Simulation summary

Crystal	Symmetry	Method	Lowest zone-centre optic mode frequency (negative when imaginary) [cm^-1]
Li$_{4}$PbRh$_{2}$Zn	R3m	MACE-MPA-0 (machine-learned potential)	57.07